According to DFT-r2SCAN, an O atom (bonded to 3 In and 1 Zn; 2.61 Å from the defect) at an O vacancy holding two H (charge 0; as two H on metals; the missing O was bonded to 2 In, 1 Ga and 1 Zn; nearest metals Ga at 2.1 Å, In at 2.2 Å, Zn at 2.3 Å, In at 2.5 Å and Zn at 3.2 Å) in amorphous InGaZnO4 (remark: not checked against measurements; a learned potential made the glass; with the core hole its sign may differ) has an O 1s binding energy shift without final-state effects, relative to the O average in the defect-free film of 0.28 eV and a ΔEB(O 1s, initial state) with respect to the same site in the defect-free cell of 0.17 eV.